At the HISS level, Ru2YGeP (space group I4mm) shows a calculated band gap of 0.00 eV.
At the HSE06 level, Li3SbS4 (space group I4/mmm) (at p = 6 GPa) shows a calculated band gap of 0.00 eV.
At the r²SCAN level, Cu3V (space group P4/mmm) shows a near-Fermi-level density of states (DOS, window half-width ≈ 0.2 eV) of 0.718 states/eV per atom and a mean Fermi speed of 3.830 10⁵ m/s.
At the MACE-MPA-0 (machine-learned potential) level, BiTiSr2Se6 (space group R-3) shows a ΔEf of -1.09 eV/atom.
According to r²SCAN, La2PdAuAg4 (space group P1) (P1 order with 67% unlike pairs) has a ΔEf of -0.40 eV/atom.
At the PET-OMat-S (machine-learned potential) level, CoNi5Ir (space group I4mm) shows an average volume per atom of 11.5 Å^3/atom.
According to r²SCAN, Al12Cr (space group Im-3) has a lowest Γ-point phonon frequency excluding acoustic modes (imaginary reported as negative) of 164.3 cm-1.
At the PET-OMAD-S (machine-learned potential) level, InAl2P2Bi (space group Imm2) shows a compression modulus of 61 GPa.